Calculated properties

Formula; Space group; Case; Theory; Remark; Result
LaRu2Cd2B; P4/mmm; +3% biaxial strain in the (001) plane; DFT-r2SCAN; -; "density of states within about 0.2 eV of the Fermi level 0.517 states/eV per atom; energy relative to the unstrained cell 22.30 meV/atom; mean in-plane stress, positive in tension 6.269 GPa"
ordered InSe0.5S0.5; P-6m2; -; DFT (LDA); -; lowest optical phonon at the zone centre (negative if imaginary) 18.65 cm⁻¹
cubic perovskite PbHfO3; -; relaxed from Pmmm; DFT (LDA); -; energy relative to the Pm-3m structure 0.00 meV/atom
ScInAlN3; P3m1; -; PET-OMat-S (machine-learned potential); without LO-TO splitting; highest zone-center phonon 664 cm-1
Tl2SnCl6; Fm-3m; biaxial ε_∥ = -1.2%, (001) plane; DFT-r2SCAN; -; "energy relative to the unstrained cell 0.700 meV/atom; mean in-plane stress, positive in tension -0.346 GPa"
HfSSe; -; sheet; DFT-PBEsol; -; ionization potential 5.83 eV
ordered HfGe0.5Si0.5O4; I-4; -; DFT-PBEsol; -; volume 9.9 Å³/atom
TiVO4; Pmmm; biaxial ε_∥ = -1%, (001) plane; DFT-r2SCAN; -; "density of states within about 0.4 eV of the Fermi level 0.305 states/eV per atom; spin polarisation near the Fermi level 99.52 %; largest spin moment on one atom 1.110 μB"